MoSe2, sheet, +1.5% biaxial strain in its plane / GGA-PBEsol / workfunction 5.18 eV
Se$_3$Br, 2D sheet / GGA-PBE / workfunction 5.25 eV